At the r²SCAN ΔSCF on r²SCAN+rVV10 geometries level, a surface Hf atom (bonded to 4 F and 4 O; 2.2 Å below the adsorbate-free surface's top heavy atom) beside intact adsorbed HCOOH on fluorinated monoclinic HfO2(-111), with 18.3 F per nm² (coverage 0.76 per nm²) (remark: its lab check passed, but had no case like this; the surface is metastable, as it has a lower form; its calibration, in a metal, may not carry over; a bond of the surface opens; less sure for a transition metal in a compound) shows a Hf 4f7/2 BE (vs. E_vac of the adsorbate-free surface, one-point calibration to experiment) of 24.76 eV.